Calculated properties

| formula | space group | method | computed band gap [eV] |
|---|---|---|---|
| TiNb2CN2 | I4mm | HSE | 0.00 |